Computed values

A neutral Xe interstitial in CaLa3Se4 (space group Pm-3m) (32-atom cell, from the pure elements) was studied in PET-OMAD-S (machine-learned potential), where its formation energy equals 5.65 eV.

A neutral Cd vacancy (site 1 of 2) in Cd3Zn2S5 (space group Imm2) (30-atom cell, from the pure elements) was studied in r²SCAN+D3(BJ), where its formation energy equals 4.46 eV.

A neutral Cu interstitial in LiFrPo (space group P4/nmm, #129) (pure-element reservoirs, 24-atom supercell) was studied in optB86b-vdW (remark: doubtful: it includes the strain energy of another functional's geometry), where its formation energy equals 2.99 eV.

Within PET-OMat-S+D3(BJ) (machine-learned potential), a neutral Na monovacancy in ZrAu3NaTe4 (space group P-43m, #215) (pure-element reservoirs, 36-atom supercell) is found to have a formation energy of 1.16 eV.

Within r²SCAN, a neutral Bi vacancy in Cs2BiCl5 (space group I4mm) (32-atom cell, from the pure elements) is found to have a formation energy of 5.27 eV.

A neutral Ag vacancy (14-fold site) in Sc4ZrAg3 (space group P4/mmm) (32-atom cell, from the pure elements) was studied in PBEsol, where its formation energy equals 1.52 eV.

A neutral Au monovacancy in AuSrSi (space group P6_3/mmc, #194) (pure-element reservoirs, 24-atom supercell) was studied in PBEsol, where its formation energy equals 2.33 eV.

Within PBEsol, a neutral Ge vacancy in YMnGe (space group Pnma) (24-atom cell, from the pure elements) is found to have a formation energy of 3.71 eV.

A neutral Hf-on-Ni antisite (14-fold site) in HfNi3Ge2 (space group P63/mmc) (36-atom cell, from the pure elements) was studied in HSE06 (remark: doubtful: it includes the strain energy of another functional's geometry), where its formation energy equals 0.64 eV.

Neutral antisite Rh on the Cu sublattice in Cu4RhSc (space group F-43m, #216) (pure-element reservoirs, 24-atom supercell) was studied in r²SCAN, where its formation energy equals -0.20 eV.

Within LDA, a neutral Co monovacancy in CoHf3 (space group Cmcm, #63) (24-atom host supercell, Co-rich regime) (remark: doubtful: it includes the strain energy of another functional's geometry) is found to have a formation energy of 2.12 eV.

Within r²SCAN, a neutral Se-on-S antisite (site 2 of 2) in Cd5S3Se2 (space group C2) (30-atom cell, from the pure elements) is found to have a formation energy of 0.14 eV.

A neutral Ag monovacancy (site 6 of 7) in Ag7Pt5 (space group Pm, #6) (36-atom host supercell, Ag-rich regime) was studied in HSE06 (remark: doubtful: it includes the strain energy of another functional's geometry), where its formation energy equals 1.16 eV.

A neutral W monovacancy (next to 6 Nb and 2 W) in W5Nb3 (space group Im-3m, #229) (32-atom host supercell, Nb-rich regime) was studied in MACE-MPA-0 (machine-learned potential), where its formation energy equals 3.02 eV.

Within PBEsol, a neutral Cu-on-Ag antisite (site 2 of 3) in Ag6Cu (space group I4/mmm) (35-atom cell, Cu-rich) is found to have a formation energy of 0.39 eV.

A neutral Zr self-interstitial in ZnZrY (space group Cmcm, #63) (pure-element reservoirs, 36-atom supercell) was studied in HSE06 (remark: doubtful: it includes the strain energy of another functional's geometry), where its formation energy equals 3.33 eV.

Within PBEsol, a neutral Mg monovacancy in MgB2C2 (space group Pnnm, #58) (pure-element reservoirs, 60-atom supercell) is found to have a formation energy of 2.75 eV.

A neutral C monovacancy in VTi2C (space group P6_3/mmc, #194) (pure-element reservoirs, 32-atom supercell) was studied in r²SCAN (remark: doubtful: the cells may differ in a second way, such as a distortion that only some of them made, so their differences needn't come from the stated change), where its formation energy equals 2.04 eV.

A neutral Mg monovacancy in GaMgCa6 (space group I4/mmm, #139) (pure-element reservoirs, 32-atom supercell) was studied in r²SCAN, where its formation energy equals 0.32 eV.

Within HSE06, a neutral Al monovacancy (12-fold site) in Al6Pd4Ca (space group P-6m2, #187) (pure-element reservoirs, 33-atom supercell) (remark: doubtful: it includes the strain energy of another functional's geometry) is found to have a formation energy of 1.94 eV.

Neutral antisite Cu on the Ti sublattice in Al4CuCoTi2 (space group R-3m, #166) (pure-element reservoirs, 32-atom supercell) was studied in SG4, where its formation energy equals -1.40 eV.

Within vdW-DF3-opt2, neutral antisite Si on the C sublattice in Zr4C2SiSn (space group P-6m2, #187) (pure-element reservoirs, 32-atom supercell) (remark: doubtful: it includes the strain energy of another functional's geometry) is found to have a formation energy of 2.46 eV.

Within PBEsol, a neutral Zr monovacancy in Cu4NiZr (space group F-43m, #216) (pure-element reservoirs, 24-atom supercell) is found to have a formation energy of 4.15 eV.

A neutral Ag vacancy (next to 3 Ag, 1 S and 2 Te) in Ag2TeS (space group Pc) (32-atom cell, from the pure elements) was studied in r²SCAN, where its formation energy equals 0.50 eV.

A neutral Y self-interstitial in Tl2YRbCl6 (space group R3, #146) (pure-element reservoirs, 30-atom supercell) was studied in PET-OMat-S (machine-learned potential), where its formation energy equals 0.38 eV.

Within r²SCAN, a neutral Te monovacancy (site 4 of 4) in PtZrSe2Te2 (space group P3m1, #156) (pure-element reservoirs, 36-atom supercell) (remark: doubtful: it includes the strain energy of another functional's geometry) is found to have a formation energy of 1.48 eV.

A neutral Nb vacancy in ScNbPd6 (space group P4/mmm) (32-atom cell, from the pure elements) was studied in HSE06 (remark: doubtful: it includes the strain energy of another functional's geometry), where its formation energy equals 1.79 eV.

A neutral Se-on-Sn antisite (site 1 of 4) in ZrSn4S7Se3 (space group P3m1) (45-atom cell, from the pure elements) was studied in HSE06+D3(BJ) (remark: doubtful: it includes the strain energy of another functional's geometry), where its formation energy equals 2.90 eV.

Within r²SCAN+D3(BJ), a neutral Ge monovacancy (site 1 of 2) in SnGe3O8 (space group P2/m, #10) (pure-element reservoirs, 48-atom supercell) is found to have a formation energy of 12.64 eV.

Within PBEsol, a neutral N interstitial in Ag3Sc2 (space group I4/mmm, #139) (25-atom host supercell, Sc-rich regime) is found to have a formation energy of -1.72 eV.

A neutral Th self-interstitial in skutterudite Pt4ThGe12 (pure-element reservoirs, 34-atom supercell) was studied in SCAN+rVV10 (remark: doubtful: it includes the strain energy of another functional's geometry), where its formation energy equals -0.49 eV.

A neutral Hg interstitial in CdHg3ZnS5 (space group Cm) (30-atom cell, from the pure elements) was studied in HSE06 (remark: doubtful: it includes the strain energy of another functional's geometry), where its formation energy equals 1.93 eV.